Computed values

- Ir₇Sb [Fm3̄m]: GGA-PBEsol bulk modulus 337 GPa
- CuIn₂BiSe₂ [I4̄m2]: GGA-PBEsol bulk modulus 50 GPa
- In₃NP₂ [P3m1]: PET-OMat-S (machine-learned potential) bulk modulus 69 GPa
- α-uranium metal: BEEF-vdW bulk modulus 131 GPa; vs experiment: bulk modulus 115 GPa
- Rb₂MgCl₂Br₂ [I4/mmm]: r²SCAN bulk modulus 22 GPa
- Hf4Si2CO [P-3m1]: r²SCAN bulk modulus 172 GPa
- Ga3Al3P4As2 [P3m1]: r²SCAN bulk modulus 84 GPa
- In4PAsSb2 [Aem2]: PET-OMAD-S (machine-learned potential) bulk modulus 48 GPa
- MgV₂O₂F₈ [C2/m]: PET-OMAD-S+D3(BJ) (machine-learned potential) bulk modulus 23 GPa
- Y2Co2In [Immm]: PET-OMat-S (machine-learned potential) bulk modulus 85 GPa
- Cs2NaAlI6 [P-3m1]: PET-OMat-S (machine-learned potential) bulk modulus 6 GPa
- LuCo2As2 [I4/mmm]: GGA-PBEsol bulk modulus 143 GPa
- CoNiB [Aem2]: PET-OMat-S (machine-learned potential) bulk modulus 259 GPa
- Pt4Au2Se3S3 [P3m1]: MACE-MPA-0 (machine-learned potential) bulk modulus 73 GPa
- CdAlPTe [R3m]: SevenNet-l3i5 (machine-learned potential) bulk modulus 55 GPa
- Ga3Ge2 [R-3m]: GGA-PBEsol bulk modulus 61 GPa
- BaScIn₂O₆ [R3̄]: MACE-MPA-0 (machine-learned potential) bulk modulus 82 GPa
- In₂AlN₂Sb [P3̄m1]: PET-OMat-S (machine-learned potential) bulk modulus 94 GPa
- AgBiS [P1]: PET-OMat-S (machine-learned potential) bulk modulus 17 GPa
- RbNaRhF₆ [P312]: GGA-PBEsol bulk modulus 22 GPa
- Re5Ga [Cmmm]: r²SCAN bulk modulus 320 GPa
- CaCo2Ga2 [I4/mmm], on the lattice of CaCo2Si2: GGA-PBEsol bulk modulus 145 GPa
- MoNi₂Ga [P4/mmm]: MACE-MPA-0 (machine-learned potential) bulk modulus 210 GPa
- Co₇Cu [Fm3̄m]: BEEF-vdW bulk modulus 183 GPa